{"formula": "sapphire (alumina)", "case": "Ga_{Al}-Ge_{Al}, charge 0, spin 1/2, about C3 symmetry, nucleus: O with 2 Al at 1.84 to 1.85 Å, 1 Ga at 2.05 Å and 1 Ge at 2.12 Å, 2.12 Å from the atom with the most spin, mean of 3 alike", "xc": "r2SCAN on HSE06 geometries", "remark": "this charge is never the stable one; in a test radical the isotropic part was over 25% off the all-electron value", "¹⁷O isotropic hyperfine coupling constant [MHz]": -60.4, "¹⁷O anisotropic HFCC A_aniso (A∥ = A_iso + 2A_aniso) [MHz]": -10.4}
{"formula": "baddeleyite (zirconia)", "case": "point defect Mn_{Zr}, charge -1, spin 2, about C1 symmetry, nucleus: O with 2 Zr at 2.00 to 2.08 Å and 1 Mn at 2.18 Å, 2.18 Å from the atom with the most spin", "xc": "PBEsol on HSE06 geometries", "¹⁷O isotropic hyperfine coupling constant [MHz]": -13.3, "¹⁷O anisotropic HFCC A_aniso (A∥ = A_iso + 2A_aniso) [MHz]": -1.87, "¹⁷O nuclear quadrupole coupling e²Qq/h [MHz]": -1.30, "N↑ − N↓ in the atom's Voronoi cell [electrons]": 0.073}
{"formula": "baddeleyite-type hafnium oxide", "case": "point defect Ir_{Hf}, charge -2, spin 1/2, about C1 symmetry, nucleus: O with 2 Hf at 1.94 to 1.95 Å, 2.96 Å from the atom with the most spin", "xc": "PBEsol on HSE06 geometries", "remark": "this charge is never the stable one", "¹⁷O isotropic hyperfine coupling constant [MHz]": -2.40, "¹⁷O anisotropic HFCC A_aniso (A∥ = A_iso + 2A_aniso) [MHz]": -1.76, "¹⁷O nuclear quadrupole coupling e²Qq/h [MHz]": 1.00, "N↑ − N↓ in the atom's Voronoi cell [electrons]": 0.012}